{"formula": "Sn7C", "sg": "Cm, monoclinic", "xc": "GGA-PBE", "electronic density of states near the Fermi level (within about 0.2 eV) [states/eV per atom]": 0.289}
{"formula": "In6PAs5", "sg": "P3m1, trigonal", "xc": "SevenNet-l3i5 (machine-learned potential)", "shear modulus (VRH average) [GPa]": 22.96, "modulus of elasticity (Hill average) [GPa]": 59.68, "elastic stiffness c11 [GPa]": 82.65, "elastic stiffness c12 [GPa]": 34.61, "elastic stiffness c13 [GPa]": 31.09, "elastic stiffness c33 [GPa]": 88.13}
{"formula": "GeSiC2", "sg": "P-4m2, tetragonal", "xc": "GGA-PBEsol", "hole conductivity effective mass (directional harmonic mean) [m0]": 0.402}
{"formula": "Ba2HgB2O6", "sg": "R-3m", "xc": "GGA-PBE", "E_f [eV per atom]": -2.2}